DFT results

When Rb2CrCl5·H2O (space group Pnma) is calculated with r²SCAN+U and HSE06, the highest longitudinal-optic (LO) polar mode frequency is 3546 1/cm. When AgC12N2H8Cl (space group C2) is calculated with r²SCAN and r²SCAN+rVV10, the εs is 4.4. We ran r2SCAN on NdP3O9 (space group C2221) and found that its ω_max is 1370 1/cm, its highest zone-centre LO frequency is 1365 1/cm, its centroid of the phonon DOS is 521 1/cm, its Debye temperature θD from the average phonon frequency is 1000 K, its largest gap in the phonon spectrum is 133 1/cm and its zero-point vibrational energy is 96.9 meV/atom. When tellurium trioxide (TeO3) (space group C2/m) is calculated with r²SCAN and r²SCAN+rVV10, the clamped-ion dielectric permittivity ε(∞) is 3.45, the vibrational part of the static dielectric constant is 3.35, the index of refraction is 1.86, the optical anisotropy Δn is 0.318, the reflectance in the transparent region below the gap is 0.090 and the electronic polarizability volume is 5.80 Å³ per formula unit. When Tm(SeO3)F (space group P21/c) is calculated with r2SCAN, the ω_max is 877 1/cm, the highest zone-centre LO frequency is 877 1/cm, the centroid of the phonon DOS is 336 1/cm, the Debye temperature θD from the average phonon frequency is 645 K, the largest gap in the phonon spectrum is 107 1/cm and the zero-point vibrational energy is 62.5 meV/atom. When Cu2SnTe3 (space group Imm2) (300 K) is calculated with r²SCAN+rVV10, the phonon frequency below which 50% of the heat is carried is 32 1/cm and the phonon frequency below which 90% of the heat is carried is 70 1/cm. When CaMg2Au4 (space group I4/mmm) is calculated with PBEsol+SOC, the temperature coefficient of resistivity at 300 K is 0.35 % per K, the ρ(77 K) is 2.4 uOhm cm, the electrical resistivity ρ at 300 K of a 8 nm wire oriented along the most favourable of the three axes is 28 uOhm cm, the current-weighted MFP at 300 K is 15 nm, the Drude lifetime τD at T = 300 K is 16 fs and the electron thermal conductivity ke at 300 K (WF law) is 62 W/m-K. We ran r²SCAN and r²SCAN+rVV10 on cinnabar-type mercury telluride and found that its highest longitudinal-optic (LO) polar mode frequency is 176 1/cm. Experimentally, HgTe (F-43m) has a zone-centre LO phonon of 138 cm⁻¹ (300 K). We ran r2SCAN on Nb5Ge (space group Cmmm) and found that its a-axis plasma energy is 3.2 eV, its plasma energy ħω_p in the b direction is 3.5 eV and its ħω_p,c is 4.4 eV. When Tl3V5O14 (space group P31m) is calculated with r2SCAN, the electron–LO-phonon coupling constant αe is 4.87, the polaron binding energy E_pol (electron) is 246 meV, the hole Fröhlich coupling constant is 4.90, the binding energy of the hole polaron is 287 meV and the mean energy of the longitudinal polar phonons is 52 meV. When Mn2Co21B6 (space group Fm-3m) is calculated with r2SCAN, the net magnetic moment μ is 1.25 μB/atom. We ran HSE06 on electrons in LiDyGe (space group P-62m) and found that its Seebeck coefficient at 900 K and a carrier concentration of 1e+18 cm⁻³ is -28 μV K⁻¹, its Seebeck coefficient at 900 K and a carrier concentration of 1e+19 cm⁻³ is -31 μV K⁻¹, its Seebeck coefficient at 900 K and a carrier concentration of 1e+20 cm⁻³ is -54 μV K⁻¹ and its Seebeck coefficient at 900 K and a carrier concentration of 1e+21 cm⁻³ is -36 μV K⁻¹. When electrons in germanium monoxide (GeO) (space group Pmn21) is calculated with r²SCAN+SOC, the Seebeck coefficient at 300 K and a carrier concentration of 1e+18 cm⁻³ is -514 μV K⁻¹, the Seebeck coefficient at 300 K and a carrier concentration of 1e+19 cm⁻³ is -320 μV K⁻¹, the Seebeck coefficient at 300 K and a carrier concentration of 1e+20 cm⁻³ is -146 μV K⁻¹ and the Seebeck coefficient at 300 K and a carrier concentration of 1e+21 cm⁻³ is -36 μV K⁻¹. We ran r²SCAN+rVV10 on C5H3N3 (space group P212121) and found that its carbon phonon band centre is 850 1/cm, its hydrogen phonon band centre is 1669 1/cm and its nitrogen phonon band centre is 628 1/cm. We ran r2SCAN on MgPtO3 (space group R3c) and found that its highest thickness-shear piezoelectric coupling K² is 1.2 %, its maximum effective transverse piezoelectric coefficient e31,f is 0.47 C/m2 and its maximum thin-film energy harvesting figure of merit is 2.0 GPa. When Cr3Ti4(PO4)6 (space group P-1) is calculated with HSE06, the clamped-ion dielectric permittivity ε(∞) is 3.21, the index of refraction is 1.79, the optical anisotropy Δn is 0.050, the reflectance in the transparent region below the gap is 0.081 and the electronic polarizability volume is 43.5 Å³ per formula unit.